When an interstitial O2 molecule in amorphous InGaZnO4 of low density (5.53 g/cm³) (charge 0, as a triplet O2 molecule, with O bonded to no metal, and O bonded to no metal) is calculated with DFT (r2SCAN) (remark: a learned potential made the glass), the bond length d(O-O) is 1.206 angstrom, the highest harmonic frequency from a partial Hessian of the defect atoms only is 1609 cm-1 and the average Bader charge of those O atoms is -0.01 e.

We ran harmonic transition-state theory on RPBE//rev-vdW-DF2 on the reaction SiI4* → SiI3* + I* on Si-terminated ZrSi2(021) (axes c < a < b) (remark: the barrier may be far too high, as the path may not begin at the reactant's lowest pose; it probably has a faster way to split; no saddle, as the path falls straight to the products) and found that its log10 of the forward rate constant in s⁻¹ at 200 °C is 11.4, its log10 of the forward rate constant in s⁻¹ at 300 °C is 11.6, its log10 of the forward rate constant in s⁻¹ at 400 °C is 11.8, its common logarithm of the rate constant of the back reaction in s⁻¹ per site, at 300 °C and unit coverages is 1.4 and its reactive sticking coefficient at 300 °C (log10) is -6.4.

When an O vacancy with added NH near the interface of amorphous Al2O3 on amorphous InGaZnO4 (2.0 Å into the amorphous Al2O3 from interface 1) is calculated with TASK (remark: one site in one model; a metastable level in HSE06; includes a wider rearrangement of the stack; the same calculation in HSE06 missed its lab check), the defect level (+2/+1) above EV of a-InGaZnO₄ is 1.16 eV.

When a hydrogen interstitial complexed with boron incorporated on the carbon sublattice in 4H-silicon carbide (global-minimum configuration found for each charge state) is calculated with DFT (r2SCAN) (remark: the pair may not be bound; its two charges lie on unlike sites or axes; not checked against measurements), the E(0/2-) - E_VBM is 2.44 eV, the pressure coefficient of ε(0/-2) − EV is 6 meV/GPa and the pressure dependence of the (0/-2) level depth below EC, d(EC − ET)/dP is -4 meV/GPa.

We ran hybrid DFT (HSE06) on a hydrogen interstitial complexed with hafnium incorporated on the silicon sublattice in alpha-quartz silica (charge 0, spin 1/2, about C1 symmetry, nucleus: Hf with 4 O at 1.91 to 1.93 Å and 1 H at 2.34 Å, part of the defect, 2.34 Å from the atom with the most spin) (remark: this charge is never the stable one; the isotropic part lacks core polarization) and found that its smallest-magnitude principal value of the ¹⁷⁷Hf hyperfine tensor is -4.90 MHz, its ¹⁷⁷Hf A-tensor eigenvalue of intermediate magnitude is -5.30 MHz and its ¹⁷⁷Hf HFC principal value Aii (greatest in magnitude) is 7.51 MHz.

When monoclinic (P21/c) ZrO2 with Lu on 6.25% of the cation sites and compensating vacancies on 1.56% of the O sites (stress-free, one quasi-random Zr30Lu2O63 cell) is calculated with DFT (r2SCAN) (remark: not checked against measurements), the smallest pseudocubic lattice constant is 5.169 angstrom, the median of the three pseudocubic lattice parameters is 5.232 angstrom and the length of the longest pseudocubic cell edge is 5.337 angstrom.

We ran CCSD(T)//ωB97X-D3(BJ) on the gas-phase ion-pair dissociation e⁻ + Si₂HCl₅ → SiHCl₂SiCl₂⁺ + Cl⁻ + e⁻ (parent molecule: pentachlorodisilane) (remark: not checked against measurements) and found that its thermochemical threshold at 0 K is 8.55 eV.

We ran rev-vdW-DF2 on r²SCAN+rVV10 geometries on one Pd atom on a substrate-free 1H-MoS₂ single layer with an isolated S vacancy in the upper atomic plane of S (remark: not checked against measurements) and found that its crossing barrier from the upper face to the lower face, with the landed adatom as initial state is 5.99 eV and its Eb(bottom→top) through the sheet, referenced to the landing site is 4.11 eV.